Calculated properties

| compound | space group | case | theory | remark | result |
|---|---|---|---|---|---|
| wurtzite GaN | P63mc | F on N's site next to Fe on Ga's site, charge +1, spin 2, about Cs symmetry, nucleus: Fe with 3 N at 1.94 to 1.95 Å, part of the defect and with the most spin | PBEsol on HSE06 geometries | transition-metal guests' couplings missed their lab check; the orbital term is left out, and may be large | isotropic component of the ⁵⁷Fe A tensor -12.9 MHz; ⁵⁷Fe dipolar hyperfine parameter A_dip (A∥ = A_iso + 2A_dip) -3.86 MHz |
| Zn2SnO4 (P4122) with Ta on 12.5% of the Zn sites (3.1×10²¹ cm⁻³) | - | periodic array of neutral dopants, site beside 6 O, at the undoped r2SCAN lattice, site symmetry 1, no spin-orbit coupling | TASK on r2SCAN geometries | not checked against measurements; its carriers are neither clearly free nor bound | total spin moment per impurity 1 μ_B; local magnetic moment of Ta 0.74 μ_B; magnetic moment on the nearest neighbors of Ta -0.01 μ_B |
| amorphous In-Ga-Zn-O (In:Ga:Zn = 3:1:1) | - | O atom (bonded to 1 In and 2 Zn; 3.22 Å from the defect) at interstitial H (charge -1; as H on metal; nearest metals In at 1.9 Å, In at 1.9 Å, Ga at 3.2 Å, Ga at 3.3 Å and Ga at 3.3 Å) | DFT (r2SCAN) | not checked against measurements; a learned potential made the glass; usually not the lowest form at this charge; without the cell's charged background, about 0.2 eV higher per unit of positive charge; with the core hole its sign may differ | initial-state O 1s binding energy relative to the average for oxygen in the defect-free film -0.75 eV; O 1s binding energy shift without final-state effects, relative to the same atom in the absence of the defect -0.14 eV |
| β-Ga2O3 | C2/m | Li on Ga's site, charge -1, spin 1/2, on the Ga site with 4 O at a mean 1.84 Å, about Cs symmetry, nucleus: O with 2 Ga at 1.78 to 1.84 Å and 1 Li at 1.83 Å, 2.94 Å from the atom with the most spin, mean of 2 alike | r2SCAN on HSE06 geometries | - | ¹⁷O quadrupole coupling constant -5.40 MHz; local spin population from Voronoi analysis 0.050 electrons |
| theta-alumina | C2/m | N(O)–Va(Al), charge +4, at a 3-fold site of O, Cs symmetry, local vibrational mode: the 2nd highest of 3 | DFT (r2SCAN) | its lab check passed, but had no case like this; the structure may be metastable in r2SCAN | change in harmonic vibrational frequency on ¹⁵N labelling of the ¹⁴N atom of the defect -33.9 cm-1 |
| amorphous ternary oxide containing gallium and zinc in a mole ratio of 1 to 5 | - | H atom (neighbours Zn at 1.64 Å (which has 3 O), Zn at 1.79 Å (3 O); nearest O at 2.49 and 2.67 Å) at an O vacancy holding one H (charge +1; as H on metal; the missing O was bonded to 5 Zn; nearest metals Zn at 1.9 Å, Zn at 2.3 Å, Zn at 2.3 Å, Zn at 2.4 Å and Zn at 2.7 Å) | LAK on r2SCAN geometries | such values missed their lab check, which had only other elements; a learned potential made the glass | ²H quadrupole coupling C_Q (eQV_zz/h) 0.053 MHz; asymmetry η_Q of the quadrupole coupling tensor 0.53 |
| α-quartz silica | - | Zr(Si)–Va(O), lowest-energy structure taken separately for each charge | hybrid DFT (HSE06) | not checked against measurements | P_min (q = 0), lowest principal value of the elastic dipole tensor P_ij (P > 0 for expansion) -2.3 eV; second-largest principal component of the elastic dipole tensor for charge state 0 (positive if the defect expands the lattice) 4.9 eV; maximum eigenvalue of the elastic dipole tensor P_ij for q = 0 (positive = expansive) 8.2 eV |
| TaN (tantalum nitride) | P-62m | one extra Au atom, in a N site, the original N pushed off it | DFT (r2SCAN) | - | QTAIM atomic charge q(Au) -1.23 e; Au magnetic moment 0 μ_B; V_rel 23.6 Å³; shortest Au-Ta interatomic distance 2.31 Å; shortest Au-N interatomic distance 2.66 Å |
| wurtzite aluminum nitride | P63mc | Ga(Al)–Li(Al), charge -1, spin 1/2, about Cs symmetry, nucleus: Li with 4 N at 1.95 to 2.36 Å, part of the defect, 2.36 Å from the atom with the most spin | hybrid DFT (HSE06) | - | l = 1 component of the spin population in the atom's PAW sphere 0.001 electrons |
| 4H-silicon carbide | - | Mg(Si)–P(C), 4H, Q = +1, total spin S = 1, k-site C and k-site Si, approximate Cs site symmetry | DD-PBE0 on HSE06 geometries | such values missed their lab check; not corrected for spin contamination; D's sign means little | spin-spin contribution to the zero-field splitting D -1899 MHz; magnitude of the zero-field splitting parameter E (spin-spin contribution only) 562 MHz |
| amorphous Si3N4 with 4.3 NH2 and 4.3 NH per nm² | - | etch step (*N)SiF3 + H2O(g) → *NH + SiF3(OH)(g) (H2O breaking the last Si-N back bond; once the site has reacted with 2 HF), at the Si that starts bonded to F at 1.58, F at 1.58, F at 1.58 and N at 1.67 Å, whose 1.67 Å bond breaks, 1.16 nm² cell | transition-state theory on r2SCAN+rVV10 | this method missed its lab check on barriers; a lower path may exist; its edge-sharing tetrahedra may be unusually reactive; one patch of a glass that a learned potential made; one site of one small amorphous model; the surface is metastable, as it has a lower form | log10 of the elementary-step rate per free surface site in s⁻¹ from the gas at p = 1 Torr and T = 25 °C -11.8; log10 of the elementary-step rate per free surface site in s⁻¹ from the gas at p = 1 Torr and T = 250 °C -6.0; log10 of the elementary-step rate per free surface site in s⁻¹ from the gas at p = 1 Torr and T = 600 °C -2.8; log₁₀ of the surface reaction rate constant k (s⁻¹) from the adsorbed state at 25 °C -9.5; log₁₀ of the surface reaction rate constant k (s⁻¹) from the adsorbed state at 250 °C -0.5; log₁₀ of the surface reaction rate constant k (s⁻¹) from the adsorbed state at 600 °C 4.3 |
| gaseous InMe(OEt) | - | name: ethoxo(methyl)indium | binary-encounter-Bethe (BEB) theory on G0W0 levels//ωB97X-D3(BJ) | not checked against measurements | E(σ_max) for electron-impact ionization 76 eV |